Calculated properties

PET-OMat-S (machine-learned potential) gives orthorhombic W3Hf4 (Imm2, orthorhombic) a lowest optical phonon at the zone centre (negative if imaginary) of -63.45 cm⁻¹.
optB86b-vdW predicts that rhombohedral Ir4GeSi (R-3m, rhombohedral) has a volume of 15.4 Å³/atom.
LDA gives monoclinic GaAlN2 (Cm, monoclinic) a hole mass (harmonic mean over directions) of 0.606 m_e.
GGA-PBEsol gives D03 GaFe3 (Fm-3m, cubic) a density of states within about 0.2 eV of the Fermi level of 0.935 states/eV per atom, a mean Fermi velocity of 2.552 10⁵ m/s, a spin polarisation near the Fermi level of -44.27 % and a largest spin moment on one atom of 2.435 μB. In experiments on GaFe3 (Fm-3m), the ordered moment is 1.5 μB (for Fe, 298 K, site A).